r²SCAN run on yttrium trialuminide (space group P63/mmc) finished: electrons per atom (filled shells, Y 4d) = 2.6, band centre from the Fermi level (filled shells, Y 4d) = -2.39 eV, electrons per atom (filled shells, Al 3p) = 2.0, band centre from the Fermi level (filled shells, Al 3p) = -3.25 eV
r2SCAN+rVV10 shifted to the HSE06 gap run on NaInSeS (space group I212121) finished: refractive index at long wavelengths = 2.18, electronic permittivity = 4.76, refractive index at 589 nm = 2.31, birefringence at long wavelengths = 0.078, birefringence at 589 nm = 0.066, onset of direct absorption at 1 per μm = 2.76 eV
r2SCAN+rVV10 run on Pb2TbUS6 (space group R3) (remark: 4f levels left out) finished: energy above hull = 50 meV/atom, density = 6.25 g/cm³, net moment without 4f moments = 0.00 μB per formula unit, formation energy with spin-orbit coupling = -1.328 eV/atom
HSE run on LiCa2ScTe4 (space group P2/m) finished: calculated least direct gap = 1.17 eV, calculated band gap with spin-orbit coupling = 0.87 eV, calculated least direct gap with spin-orbit coupling = 0.87 eV